- SrSn4 [Cmcm]: DFT (LDA) density of states within about 0.4 eV of the Fermi level 0.484 states/eV per atom
- CsCl-type SiRu [#221], (110) facet, 8.2 Å film: revPBE work function 4.80 eV